r2SCAN gives an O atom (bonded to 2 In and 1 Ga; 3.84 Å from the defect) at an O vacancy holding one H (charge +1; as H on metal; the missing O was bonded to 2 In and 2 Zn; nearest metals In at 1.9 Å, In at 2.4 Å, Zn at 2.8 Å, Zn at 2.8 Å and Zn at 3.0 Å) in amorphous phase of InGaZnO₄ (270 K/ps quench) (remark: such values missed their lab check; a learned potential made the glass) a ¹⁷O quadrupole coupling C_Q (eQV_zz/h) of 4.23 MHz and an asymmetry parameter η of the electric field gradient tensor of 0.81.
HSE06 on r2SCAN geometries gives an O atom (bonded to 2 In and 2 Ga; 3.24 Å from the defect) at an O vacancy (charge +2; the missing O was bonded to 2 In, 1 Ga and 1 Zn; nearest metals Zn at 1.9 Å, Ga at 2.0 Å, In at 2.4 Å, In at 2.6 Å and Ga at 3.3 Å) in amorphous In-Ga-Zn oxide (In:Ga:Zn = 2:1:2) (remark: such values missed their lab check; a learned potential made the glass) a ¹⁷O quadrupole coupling C_Q (eQV_zz/h) of 2.14 MHz.